Calculated properties

| Crystal | Symmetry | System | Method | Remark | Result |
|---|---|---|---|---|---|
| hexagonal Sc2TeS | P63/mmc | - | LAK | - | density of states within about 0.2 eV of the Fermi energy 0.367 states/eV per atom |
| tetragonal LaY4Cd | P4/mmm | - | HSEsol+SOC | - | density of states within about 0.2 eV of the Fermi energy 1.103 states/eV per atom |
| YZrSb2 | R-3m | - | DFT (LDA) | - | density of states within about 0.2 eV of the Fermi energy 0.525 states/eV per atom; mean magnitude of the group velocity on the Fermi surface 4.873 10⁵ m/s |
| ZrTiPd | P4/nmm | - | r2SCAN-L | - | density of states within about 0.2 eV of the Fermi energy 0.875 states/eV per atom |
| tetragonal Ir4GeSi | P4mm | - | DFT (LDA) | - | density of states within about 0.2 eV of the Fermi energy 1.037 states/eV per atom |
| LaIr2In2 | I4/mmm | - | vdW-DF3-opt2 | - | density of states within about 0.2 eV of the Fermi energy 0.541 states/eV per atom |
| tetragonal Ti2Cu4Ni2B | I4/mmm | - | r2SCAN+rVV10 | - | density of states within about 0.2 eV of the Fermi energy 1.044 states/eV per atom |
| tetragonal Mg3SnS4 | P4/mmm | - | DFT (r2SCAN) | - | density of states within about 0.2 eV of the Fermi energy 0.018 states/eV per atom |
| VAgGa | P4/nmm | - | AM05 | - | density of states within about 0.2 eV of the Fermi energy 0.492 states/eV per atom |
| tetragonal TiPtAu2 | P4/mmm | - | DFT (r2SCAN) | doubtful: two programs disagree under PBEsol | density of states within about 0.2 eV of the Fermi energy 1.055 states/eV per atom; largest local spin magnetic moment μ_spin 1.213 μB; free-carrier plasma energy in the ab plane 4.516 eV; unscreened plasma frequency along c 3.532 eV; ⟨ρλ⟩ (orientational average) 11.39 10⁻¹⁶ Ω m²; in-plane ρ0 × λ (⊥ c) 10.55 10⁻¹⁶ Ω m² |
| monoclinic Pt2Ag5 | C2/m | - | DFT (r2SCAN) | - | density of states within about 0.2 eV of the Fermi energy 0.296 states/eV per atom |
| Sr2FeO2Cl2 | I4/mmm | - | r2SCAN+rVV10 | - | density of states within about 0.2 eV of the Fermi energy 0.196 states/eV per atom; spin polarisation near the Fermi level -70.50 %; largest local spin magnetic moment μ_spin 3.252 μB |
| monoclinic WTlOBr4 | C2/m | under biaxial strain of +0.8% in the (100) plane | DFT (r2SCAN) | - | density of states within about 0.2 eV of the Fermi energy 0.867 states/eV per atom |
| V2Rh3 | Immm | - | MS-B86bl | - | density of states within about 0.2 eV of the Fermi energy 0.966 states/eV per atom |
| tetragonal CaCuO2 | P4/mmm | -1.5% strain applied along the [110] axis | WC | - | density of states within about 0.2 eV of the Fermi energy 0.174 states/eV per atom; mean magnitude of the group velocity on the Fermi surface 6.744 10⁵ m/s |
| W2Ru | Cmmm | - | OFR2 | - | density of states within about 0.2 eV of the Fermi energy 0.813 states/eV per atom |